DFT results

We ran revPBE on Ru2BiTiO6 in R3, No. 146 and found that its density of electronic states g(E) within roughly 0.2 eV on either side of the Fermi level is 0.706 states/eV per atom.

We ran GGA-PBE on Nb3Ti2N5 in R-3m, No. 166 (under biaxial strain of -0.5% in the (11-20) plane) and found that its density of electronic states g(E) within roughly 0.2 eV on either side of the Fermi level is 0.450 states/eV per atom, its strain energy is 0.885 meV per atom and its ⟨σ_∥⟩ (tension positive) is -2.768 GPa.

We ran revPBE on TiPdNi2Si4 in Pm (-3% biaxial strain in the (001) plane) and found that its density of electronic states g(E) within roughly 0.2 eV on either side of the Fermi level is 0.527 states/eV per atom, its strain energy is 11.97 meV per atom and its ⟨σ_∥⟩ (tension positive) is -4.544 GPa.

When BiSi3 in Im-3m, No. 229 (under biaxial strain of +1% in the (001) plane) is calculated with LDA (VWN), the density of electronic states g(E) within roughly 0.2 eV on either side of the Fermi level is 0.561 states/eV per atom.

When SnGe7 in Pmm2 is calculated with GGA-PBE (remark: doubtful), the density of electronic states g(E) within roughly 0.2 eV on either side of the Fermi level is 0.046 states/eV per atom.

When GaInZr2N4 in Cmmm (on the lattice of ScInZr2N4) is calculated with r²SCAN, the density of electronic states g(E) within roughly 0.2 eV on either side of the Fermi level is 0.247 states/eV per atom.

We ran GGA-PBE on hexagonal close-packed yttrium and found that its density of electronic states g(E) within roughly 0.2 eV on either side of the Fermi level is 1.988 states/eV per atom and its Fermi velocity averaged over the Fermi surface is 2.693 10⁵ m/s.

We ran GGA-PBEsol on a sheet of PdNb2S6 (+3.6% biaxial strain in its plane) and found that its density of electronic states g(E) within roughly 0.2 eV on either side of the Fermi level is 0.131 states/eV per atom.

We ran GGA-PBEsol on TaGa in Cmmm, No. 65 and found that its density of electronic states g(E) within roughly 0.2 eV on either side of the Fermi level is 0.389 states/eV per atom and its Fermi velocity averaged over the Fermi surface is 5.719 10⁵ m/s.

When W3Mo5 in Im-3m, No. 229 is calculated with r²SCAN+rVV10, the density of electronic states g(E) within roughly 0.2 eV on either side of the Fermi level is 0.502 states/eV per atom.

We ran GGA-PBEsol on Ni2RuSi6 in P-3m1, No. 164 and found that its density of electronic states g(E) within roughly 0.2 eV on either side of the Fermi level is 0.262 states/eV per atom.

We ran r²SCAN+rVV10 on CoFeLi2P2 in P-4m2, No. 115 (under biaxial strain of +0.5% in the (001) plane) (remark: doubtful: the average over energy may be far from the value at the Fermi level itself, and can even change the other way) and found that its density of electronic states g(E) within roughly 0.2 eV on either side of the Fermi level is 0.217 states/eV per atom.

We ran BLYP on Ti2NbRu3 in P4/mmm and found that its density of electronic states g(E) within roughly 0.2 eV on either side of the Fermi level is 0.593 states/eV per atom.

We ran GGA-PBE on FeYAsS in P4/nmm (on the lattice of FeBiAsS) and found that its density of electronic states g(E) within roughly 0.2 eV on either side of the Fermi level is 0.531 states/eV per atom, its spin polarization near the Fermi level is -51.38 % and its largest atomic spin magnetic moment is 2.013 μ_B.

We ran GGA-PBEsol on VMnP2 in Pmn2_1, No. 31 and found that its density of electronic states g(E) within roughly 0.2 eV on either side of the Fermi level is 0.741 states/eV per atom.

When Ir2ThSi2 in P4/nmm, No. 129 (under biaxial strain of +1.5% in the (001) plane) is calculated with GGA-PBEsol, the density of electronic states g(E) within roughly 0.2 eV on either side of the Fermi level is 0.518 states/eV per atom, the strain energy is 7.044 meV per atom and the ⟨σ_∥⟩ (tension positive) is 4.239 GPa.